Q: What does r2SCAN meta-GGA give for FeZr3Sc3Sb2 in P-62m?
A: The computed fundamental gap including spin–orbit effects is 0.00 eV.

Q: What does r2SCAN meta-GGA give for Fe4ZrCaSi4 in P4/mmm?
A: The nearest-neighbour spacing d(Si–Si) is 2.31 Å, the shortest Fe–Si bond length is 2.36 Å, the shortest Zr–Si bond length is 2.91 Å and the shortest Ca–Si bond length is 2.94 Å.

Q: What does r2SCAN meta-GGA give for Tl3Tb5 in I4/mcm?
A: The number of electrons in occupied 5d states per Tb atom is 1.9, the mean energy of the filled terbium 5d states measured from the Fermi level is -1.53 eV, the number of electrons in occupied 6s states per Tl atom is 1.3, the mean energy of the filled thallium 6s states measured from the Fermi level is -6.93 eV, the number of electrons in occupied 6p states per Tl atom is 2.5 and the mean energy of the filled thallium 6p states measured from the Fermi level is -1.61 eV.

Q: What does r2SCAN meta-GGA give for Ru3W in Imm2?
A: The W 5d partial density of states at the Fermi level per eV per W atom is 0.77 and the Ru 4d partial density of states at the Fermi level per eV per Ru atom is 0.69.

Task: estimate the r2SCAN meta-GGA result for MgSr3H8 in P6_3mc.
Answer: formation energy per atom -0.55 eV atom⁻¹

Task: estimate the r2SCAN meta-GGA result for MgK3Cs3F8 in R-3m.
Answer: shortest Mg–F bond length 2.05 Å, shortest K–F bond length 2.61 Å and shortest Cs–F bond length 2.91 Å

Q: What does r2SCAN+U give for FeK2F5 in C2/m?
A: The bulk modulus B is 40 GPa.

Q: What does r2SCAN+rVV10 give for CrAlSe3 in P2_1/m?
A: The CBM effective mass is 3.50 m0.

Task: estimate the r2SCAN meta-GGA result for Nb2NiS4 in Pnnm.
Answer: elastic tensor component C11 223 GPa, elastic tensor component C12 48.9 GPa, elastic tensor component C13 68.9 GPa, elastic tensor component C22 164 GPa, elastic tensor component C23 55.6 GPa and elastic tensor component C33 230 GPa

Task: estimate the r2SCAN meta-GGA result for Zn3Hf2Sc3 in Immm.
Answer: interband imaginary permittivity ε″ at 3 eV 15 and interband imaginary permittivity ε″ at 5 eV 6.5

Task: estimate the r2SCAN+rVV10 result for C8H14O12Zn in P-1.
Answer: number of electrons in occupied 3d states per Zn atom 10, band center ε_3d − E_VBM of occupied Zn states -3.31 eV, number of electrons in occupied 1s states per H atom 0.5, band center ε_1s − E_VBM of occupied H states -6.26 eV, number of electrons in occupied 2p states per C atom 2.4 and band center ε_2p − E_VBM of occupied C states -4.90 eV

Q: What does r2SCAN+U give for VCrCa2O7 in Cm?
A: The ΔE_hull is 53 meV per atom and the density is 3.05 g/cm3.